{"compound": "ScZrTaO6", "space_group": "P42nm, tetragonal", "system": "-2.4% (001) biaxial strain", "method": "DFT-PBEsol", "mean in-plane normal stress in the tension-positive convention [GPa]": -8.943}
{"compound": "KAlSbH", "space_group": "R3m", "system": "+2% biaxial strain in the (0001) plane, other dimensions held", "method": "vdW-DF3-opt1", "mean in-plane normal stress in the tension-positive convention [GPa]": 1.690}